Calculated properties

r2SCAN gives tungsten substituted for aluminum at the symmetrical Σ11 (113)[1-10] tilt boundary in Al3Sc with the L1_2 structure (substitutional at the most open Al site, one solute per 1.11 nm²) (remark: not checked against measurements) a segregation energy E_seg (zero: solute substituting in bulk Al3Sc, negative: bound) of -0.17 eV. r2SCAN gives W substituting for Al at the coincidence interface of Al3Sc(111) with O-terminated α-quartz SiO2(0001) (one solute atom per 0.87 nm², matched at 3:4 surface cells, rotated by 30°, SiO2 strained by 1.7% and 1.7%) (remark: not checked against measurements; an idealized interface, with no sites tried inside the SiO2; the partner has distorted; a lower structure may exist) an energy of the solute at its most stable segregation site minus that on a substitutional site in bulk Al3Sc of -0.44 eV.